Simulation summary

| formula | space group | system | method | remark | result |
|---|---|---|---|---|---|
| HfO2 | Pca21 | Ta on Hf's site next to Zr on Hf's site, charge 0, spin 1/2, about C1 symmetry, nucleus: Zr with 7 O at 2.04 to 2.28 Å, part of the defect, 3.77 Å from the atom with the most spin | r2SCAN on HSE06 geometries | the electron may be partly the host's own | ∫(ρ↑ − ρ↓) dV over the atom's Voronoi cell 0.032 electrons |
| tantalum hemicarbide | P-3m1, trigonal | Ga diffusion via vacancies, substitutional on the Ta site, paired with V_Ta | PBEsol on r2SCAN geometries | the same calculation in r2SCAN missed its lab check | Q at fixed vacancy concentration 2.85 eV |